First-principles data

* stannite Cu2ZnGeS4 (I-42m), Cl substituting for S, 3.12% Cl: r²SCAN net spin magnetisation per cell 1 μ_B, maximum spin magnetic moment on a single atom 0.197 μ_B
* SrAgO2 (C2/m): TASK calculated energy gap between occupied and unoccupied states 1.031 eV
* Pb3SnS4 (Pmn21), nitrogen atom occupying a sulfur lattice site (site 2 of 3), 1-in-16 replacement: PBEsol ΔE_sub 2.85 eV
* Ti4CuGa5 (P4/m), (110) facet, slab thickness = 17.5 Å: LDA calculated Eg 0.00 eV
* Ru3CoNi2Al6 (I4/mmm), neutral aluminum-on-ruthenium antisite defect (site 2 of 2), 24-atom supercell, referenced to the pure elements: HSE06 (remark: doubtful: it includes the strain energy of another functional's geometry) formation enthalpy 2.89 eV
* Mo3Si4 (I4/mmm), neutral silicon vacancy defect (10-fold site), 35-atom host supercell: HSE06 DOS within ~0.4 eV of EF 0.238 states/eV per atom
* Y2Ir3AuSi4 (C222), neutral silicon-on-gold antisite defect, 40-atom host supercell: HSE06 DOS within ~0.4 eV of EF 0.404 states/eV per atom
* RbGeSbBr6 (P312): sX-LDA calculated minimum direct band gap 3.095 eV